r²SCAN, against HSE06's band edges predicts that substitutional Mn on the Ge site (MnGe) in chalcopyrite MgGeAs2 has a donor level below the CBM of 1.33 eV, an acceptor energy level EA measured from the top of the valence band of 0.60 eV and a depth of the defect's deepest level from the nearer band edge of 0.60 eV.

DFT (r2SCAN) predicts that the cubic Cu4ThLi(100) surface [F-43m, No. 216] has a γ_surf of 1.28 J/m^2.

DFT (r2SCAN) predicts that the hexagonal Ga3Hf5(21-31) surface [P63/mcm, No. 193] has a workfunction of 4.05 eV.

r²SCAN+rVV10 gives Mg5CdS6 [P31m] a magnetization M of 0.00 Bohr magnetons per atom.